DFT results

1. RhBO3 (Pnma), (100) face: r2SCAN adsorption energy of H2O on a metal or metalloid ion -1.80 eV, adsorption energy of NH3 on a metal or metalloid ion -2.21 eV, adsorption energy of H2O on a metal or metalloid ion less that of NH3 0.41 eV
2. cesium zinc oxide (Cs2ZnO2) (I4/mmm): r2SCAN+rVV10 net magnetic moment 0.00 μB/atom
3. Cs2Li4SrGe24P24 (P4/m): r2SCAN+rVV10 density 3.75 g/cm³, cohesive energy 3.71 eV/atom
4. CaSnF6 (R-3): r2SCAN volume 17.2 Å³/atom
5. strontium niobium oxide (SrNb2O4) (Pbcm): r2SCAN bulk modulus 160 GPa
6. ZrGeTe4 (Cmc21): vdW-DF-cx net magnetic moment 0.00 μB/atom
7. Hf5NbSi10As2 (P2_1/m): r2SCAN shear modulus 98 GPa, Young's modulus 239 GPa
8. hafnium ruthenium silicide (HfRu8Si7) (R-3m): r2SCAN volume 12.9 Å³/atom
9. Ni8Sb11Te5 (R3): r2SCAN density 8.09 g/cm³, energy above competing phases 36 meV/atom, cohesive energy 3.37 eV/atom, states at Fermi level 0.41 per eV per atom
10. BiSc3Ge6Te12 (P-1), (1-23) face: r2SCAN (remark: perhaps lowered by a distortion) surface energy 0.27 J/m2
11. NaTaO2(SO4) (I4/mcm): r2SCAN formation energy -2.25 eV/atom
12. K2LuHfO3N (Pnma): r2SCAN+rVV10 net magnetic moment 0.00 μB/atom
13. ruthenium osmium phosphide (RuOs3P8) (P2/m): r2SCAN shear modulus 167 GPa, Young's modulus 398 GPa
14. CaSnAs (P4/nmm): PBEsol volume 26.3 Å³/atom
15. Co2FeGa (Fm-3m), (110) surface: r2SCAN work function 4.69 eV
16. lanthanum bismuth oxide (La3BiO3) (P4_2/mnm): r2SCAN net magnetic moment 0.00 μB/atom
17. YAgBi22Al8O48 (Pm): r2SCANh calculated band gap with spin-orbit coupling 1.65 eV, density 8.06 g/cm³, energy above competing phases 100 meV/atom
18. PbLa3Sb4S12 (P1), (100) face: r2SCAN adsorption energy of whole H2O in r2SCAN -0.87 eV
19. Ba12Sr4Ca7BeMo8O48 (Cm), (010) face: r2SCAN surface energy 1.61 J/m2
20. Ta2Mo16H3Te24 (P-1), (110) face: r2SCAN surface energy 0.37 J/m2
21. magnesium cobalt oxide (Mg3CoO4) (Pm-3m): r2SCAN+U+rVV10 net magnetic moment 0.00 μB/atom
22. copper sulfide (Cu2S) (I4_132): HSE06 calculated band gap 0.90 eV; vs observed: Cu2S (P21/c): band gap 1.2 eV (indirect)
23. Cs2Sn(IO3)6 (R-3): HSE06 calculated band gap 4.61 eV
24. barium cobalt nickel silicide (Ba2CoNi3Si4) (P-4m2): PBEsol shear modulus 23 GPa, Young's modulus 63 GPa